First-principles data

(10-11) beta-Pu2O3 surface, 8.5 Å film by PBEsol => surface energy 1.0 J/m2
(010) AgSbS2 surface in No. 13, 11.4 Å film by MS1 (remark: doubtful: it includes the strain energy of another functional's geometry) => surface energy 0.1 J/m2